ZrNbCN in P4/mmm
functional: PBE
D(E) averaged from about 0.2 eV below to about 0.2 eV above EF: 0.371 states/eV per atom
mean Fermi velocity ⟨vF⟩: 7.776 10⁵ m/s

(100) ZrCuSi2 surface in P4/nmm, film 7.4 angstroms in thickness
functional: PBEsol
D(E) averaged from about 0.2 eV below to about 0.2 eV above EF: 0.546 states/eV per atom

delta-TiH2 in Fm-3m, (111) surface, 12.8 Å film
functional: LDA
D(E) averaged from about 0.2 eV below to about 0.2 eV above EF: 0.742 states/eV per atom

(100) Lu2Pd2In surface in P4/mbm, film 3.8 angstroms in thickness
functional: r2SCAN
remark: doubtful: the k-mesh, or the interpolation on it, may be too coarse
D(E) averaged from about 0.2 eV below to about 0.2 eV above EF: 0.743 states/eV per atom

orthorhombic PdSi
functional: r2SCAN
D(E) averaged from about 0.2 eV below to about 0.2 eV above EF: 0.262 states/eV per atom

TiIrSi2, (100) slab, ≈8-Å-thick layer, indices in the ordered crystal's lattice basis
functional: PBE
D(E) averaged from about 0.2 eV below to about 0.2 eV above EF: 0.571 states/eV per atom

NbCrGe in P-62m
functional: PBEsol
D(E) averaged from about 0.2 eV below to about 0.2 eV above EF: 0.563 states/eV per atom

(100) Zr5CN4 surface in C2/m, film 4.7 angstroms in thickness
functional: PBEsol
D(E) averaged from about 0.2 eV below to about 0.2 eV above EF: 0.488 states/eV per atom

HfTiSi2, (010) slab, approximately 10 Å thick, indexed in the ordered unit cell, with Nb on the outermost Hf sites
functional: PBE
D(E) averaged from about 0.2 eV below to about 0.2 eV above EF: 0.685 states/eV per atom
near-EF spin polarization: -5.55 %
largest on-site spin moment: 0.120 μ_B

ZrTiN2 in R-3m
functional: PBEsol
D(E) averaged from about 0.2 eV below to about 0.2 eV above EF: 0.404 states/eV per atom

NiAl4 in I4/m
functional: revPBE
D(E) averaged from about 0.2 eV below to about 0.2 eV above EF: 0.409 states/eV per atom

(010) TiVSi4 surface in Amm2, film 8.7 angstroms in thickness
functional: PBE
D(E) averaged from about 0.2 eV below to about 0.2 eV above EF: 0.590 states/eV per atom